Simulation summary

DFT (r2SCAN) run on trigonal Li₃Te₂ (space group P3̄m1, #164) finished: mean atomic volume = 26 A^3/atom
DFT (r2SCAN) run on monoclinic Cr₁₆GaCd₆GeAsS₃₁ (space group Cm, #8) finished: crystal density = 4.16 g cm⁻³, E_hull (compound itself excluded from the hull) = 24 meV/atom, cohesive energy per atom = 3.87 eV atom⁻¹
DFT (r2SCAN) run on tetragonal Al₁₇BeFe₉ (space group I4mm, #107) finished: compression modulus = 122 GPa
the RPA on the spins' coupling (on r²SCAN+U's orbitals) run on monoclinic VMgO₂ (space group C2/m, #12) finished: RPA energy gain of ferromagnetic over antiparallel alignment = -394 meV per magnetic atom